{"formula": "AlSbO4", "sg": "P2/c", "xc": "G₀W₀@r2SCAN", "computed G0W0 band gap used for the scissor correction of the spectrum [eV]": 5.23, "computed G0W0 band gap [eV]": 5.23}
{"formula": "Cu2OF2", "sg": "C2/c", "xc": "HSE06 hybrid DFT", "net magnetization [Bohr magnetons per atom]": 0.00}
{"formula": "pyrite-type gold diantimonide", "xc": "r2SCAN meta-GGA", "enthalpy of formation [eV/atom]": -0.06, "lab value": "formation enthalpy = -19.5 kJ/mol (298 K)"}
{"formula": "YbPdSn2", "sg": "Cmcm", "xc": "r2SCAN meta-GGA", "majority-minus-minority spin polarisation of the current [%]": 0.00, "lowest intraband plasma frequency over all polarization directions [eV]": 3.82, "largest principal plasma frequency [eV]": 3.91, "ρ × λ [10⁻¹⁶ Ω m²]": 17.9, "resistivity–mean free path product along the most favorable axis [10⁻¹⁶ Ω m²]": 17.7, "worst-axis ρλ product [10⁻¹⁶ Ω m²]": 18.2}
{"formula": "Hf2ZnGe2As2", "sg": "P-4m2", "case": "compare: mixture", "xc": "LDA against the same mixture relaxed again", "ΔE_LDA vs. competing-phase mixture [meV/atom]": 13}
{"formula": "Dy2MoO6 (dysprosium oxymolybdate)", "sg": "C2/c", "xc": "r2SCAN+U", "shear modulus of elasticity [GPa]": 59, "tensile modulus [GPa]": 154}
{"formula": "ZnAl2HfN4", "sg": "Pmn21", "xc": "r2SCAN meta-GGA", "enthalpy of formation [eV/atom]": -1.34}
{"formula": "GaAsO4 (gallium orthoarsenate)", "sg": "Cmmm", "xc": "HSE06 hybrid DFT", "computed energy gap [eV]": 2.82}
{"formula": "WSBr", "sg": "F-43m", "xc": "r2SCAN+rVV10, without spin-orbit coupling, averaged at 300 K, over all directions", "mean hole effective mass mh* [m0]": 7.83}
{"formula": "Zr8Al4C11", "sg": "P63/mmc", "xc": "r2SCAN meta-GGA", "enthalpy of formation [eV/atom]": -0.69}
{"formula": "Al4BiSb3", "sg": "R3m", "case": "temperature: 300", "xc": "r2SCAN meta-GGA", "lattice thermal conductivity κL in the c direction at 300 K from the phonon BTE with the r2SCAN functional [W/m-K]": 17.82}
{"formula": "tetragonal zirconium oxysulfide", "sg": "P4/nmm", "xc": "HSE06 with spin-orbit coupling where it matters, averaged at 300 K, over all directions", "average hole effective mass (HSE06) [m0]": 0.60}
{"formula": "NbNOF6", "sg": "R3", "xc": "r2SCAN+rVV10", "enthalpy of formation [eV/atom]": -2.46}
{"formula": "Be6Al4Si8C11N4", "sg": "Cm", "xc": "DD-r2SCANH", "Eg^dir − Eg (DD-r2SCANH) [eV]": 0.08}
{"formula": "Tl3Ni4InO14(10-11) surface", "sg": "R-3m", "case": "spin polarization neglected", "xc": "r2SCAN+U", "remark": "may be polar", "surface energy [J m-2]": 1.30}
{"formula": "Mg2W3O8", "sg": "R3m", "xc": "r2SCAN+U", "volume per atom [A^3/atom]": 11.5}